First-principles data

Y4Co3Zn (Pmm2), -1% biaxial strain in the (010) plane / MACE-MPA-0 (machine-learned potential) / E_strain 0.728 meV/atom / ⟨σ_∥⟩ (tension positive) -0.545 GPa
Cu₃K₂RbP₂ (R3̄m, rhombohedral), +2.25% strain applied along the [112̄0] axis / PET-OMat-S+D3(BJ) (machine-learned potential) / E_strain 1.191 meV/atom / σ (uniaxial, tension positive) 0.723 GPa
ordered CdS₀.₆Te₀.₄ (Imm2, orthorhombic), +0.75% equibiaxial strain in (010) / r2SCAN / E_strain 0.608 meV/atom / ⟨σ_∥⟩ (tension positive) 0.589 GPa
YbKBr₃ (Pm3̄m, cubic), +0.75% equibiaxial strain in (111) / GAM (remark: 4f levels left out) / E_strain 0.218 meV/atom / ⟨σ_∥⟩ (tension positive) 0.210 GPa